Formula & Symmetry & Case & Functional & Remark & Result \\
\hline
lanthanum cobalt phosphide oxide (100) surface & P4/nmm & t$_{film}$ = 9.7 Å & GGA-PBEsol & - & specific surface energy 1.07 J/m^2 \\
LaMn7O12 & Im-3 & neutral O vacancy, 40-atom cell, from the pure elements & HSE & doubtful: it includes the strain energy of another functional's geometry & energy of formation 2.33 eV \\
ZnNiPtTi (100) surface & I-4m2 & t$_{film}$ = 3.8 Å & WC & doubtful & workfunction 4.29 eV \\
ZnMg$_{2}$Si (010) surface & Amm2 & t$_{film}$ = 5.8 Å & WC & doubtful: it includes the strain energy of another functional's geometry & specific surface energy 1.10 J/m^2 \\
In3Ga5Al2P6As4 & C2 & - & DFT-LDA & - & harmonic mean of the directional hole effective masses 0.148 m_0 \\
Ru$_{2}$YGeP & I4mm & Ni substitutional on Ru, 1 of 10 replaced & HSE & - & substitutional energy 0.67 eV \\
Ni5Si2 & Cccm & neutral Ni vacancy (12-fold site), 28-atom cell, Si-rich & GGA-PBEsol & doubtful: it relaxed to a cell whose proportions differ from the given one's by over 8% & energy of formation 0.59 eV \\
Au$_{2}$InSb & Pmmn & - & GGA-PBEsol & - & mean atomic volume 22.4 Å³ per atom \\
NbTa$_{3}$P$_{8}$ & P1 & - & M06-SX & doubtful: it includes the strain energy of another functional's geometry & excess enthalpy over a mechanical mixture of C2/m NbP$_{2}$ and C2/m TaP$_{2}$ -0.212 meV atom⁻¹ \\
Mo$_{3}$W$_{2}$Nb$_{4}$ (11-20) surface & P-3m1 & t$_{film}$ = 9.0 Å & HISS & - & DOS within ~0.2 eV of E$_{F}$ 0.576 states/eV per atom \\
Al$_{4}$PAsSb$_{2}$ (11-20) surface & P3m1 & t$_{film}$ = 10.3 Å & DFT-LDA & - & ionisation energy 5.19 eV \\
HfFe2Ge & Fm-3m & (110) surface, 12.5 Å film & GGA-PBEsol & - & mean distance to the closest neighbouring atom 2.512 Å; film thickness measured between the outermost atomic centers 10.70 Å; shortest interatomic distance 2.443 Å \\
InSb5Te9 & P3m1 & neutral In-on-Sb antisite (site 3 of 5), 45-atom cell, from the pure elements & PET-MAD-S 1.6 (machine-learned potential) & doubtful: it includes the strain energy of another functional's geometry & energy of formation -0.65 eV \\
CuAu$_{4}$ (101) surface & I4/mmm & t$_{film}$ = 11.3 Å & HSE & - & DOS within ~0.2 eV of E$_{F}$ 0.279 states/eV per atom \\
BaSr2InO & P4/mmm & neutral O vacancy, 30-atom cell & EV93 & - & DOS within ~0.4 eV of E$_{F}$ 0.726 states/eV per atom \\
USiSe & I4/mmm & neutral interstitial Se, calculated in a cell of 30 atoms & GGA-PBEsol & - & DOS within ~0.4 eV of E$_{F}$ 1.756 states/eV per atom; spin polarization near the Fermi level 67.96 %; total spin magnetic moment of the cell 19.48 μB; max. atomic spin moment m$_{s}$ 1.798 μB \\